We ran HSE06 on substitutional yttrium on the zirconium site next to substitutional lanthanum on the zirconium site in monoclinic zirconium oxide (charge -1, spin 1/2, about C1 symmetry, nucleus: Zr with 7 O at 2.04 to 2.34 Å, 4.02 Å from the atom with the most spin) (remark: this charge is never the stable one; the isotropic part is numerically unsure by about 3 MHz; the isotropic part lacks core polarization) and found that its ⁹¹Zr isotropic hyperfine coupling constant is -8.44 MHz.